compound & symmetry & case & theory & EA [eV] \\
\hline
magnesium cadmium zinc sulfide Mg$_2$CdZnS$_4$ & I$\bar{4}$2m, No. 121 & (102) surface plane, top layer Mg$_2$CdZnS$_4$, then Mg$_2$CdZnS$_4$, from the bulk band edges & HSE06 & 3.53 \\